DFT results

At the HSE06+D3(BJ) level, the (110) surface plane of tetragonal YSc$_3$InN$_5$ (I4mm, No. 107) (4.6 Å slab) shows a valence band maximum below the vacuum level of 3.78 eV.

According to PBEsol, a thin film exposing the (100) face of Pt$_2$GeSi (~7 Å slab cut parallel to the {110} planes of the tetragonal parent structure) has a DOS within ~0.2 eV of E$_F$ of 0.262 states/eV per atom.

At the PBE level, the (010) surface of TaW (Cmmm) (9.2 Å film) shows a DOS within ~0.2 eV of E$_F$ of 0.831 states/eV per atom.

According to HSE06@PBE, monoclinic In$_2$AlGaS$_3$Se (Pm, No. 6) has a calculated E$_{gap}$ of 1.90 eV.

At the PBE level, Mg5CdO6 (C2/m) shows a lattice parameter a of 16.03 Å, a unit-cell edge length b of 3.068 Å, a c of 5.341 Å, a calculated density of 4.423 g/cm^3, an average nearest-neighbor distance ⟨d$_{NN}$⟩ of 2.129 Å and a mean bond length at the Cd site for 6-fold coordination of 2.301 Å.

According to rev-vdW-DF2, Sn$_\text{i}^{0}$ in alpha-SnO (32-atom supercell) has a DOS within ~0.4 eV of E$_F$ of 0.123 states/eV per atom.

According to rev-vdW-DF2, the (10-10) surface plane of rhombohedral Ti$_2$CN (R-3m, No. 166) (4.3 Å slab) has a DOS within ~0.2 eV of E$_F$ of 0.784 states/eV per atom.

At the HSE06 level, an ultrathin sheet of monoclinic Sb$_4$Se$_3$Te$_3$ (Pm, No. 6) (2 monolayers) (remark: doubtful) shows a valence band maximum below the vacuum level of 5.43 eV.